Calculated properties

bare NiSi(010), in the setting Pnma, whose b is the shortest axis, surface Si atom (bonded to 5 Ni; level with the surface's top heavy atom; one of 4 alike) / r2SCAN ΔSCF on r2SCAN+rVV10 geometries (remark: its lab check passed, but had no case like this; the thin slab distorts; the surface is metastable, as it has a lower form) / binding energy E_b of the silicon 2p3/2 level with respect to the Fermi energy after calibration to one experimental line 99.49 eV / Si 2p3/2 binding energy shift relative to the substrate peak -0.08 eV / initial-state term of ΔE_B(Si 2p3/2) relative to the substrate line 0.09 eV / core-hole screening contribution to the Si 2p3/2 BE shift relative to the substrate signal -0.17 eV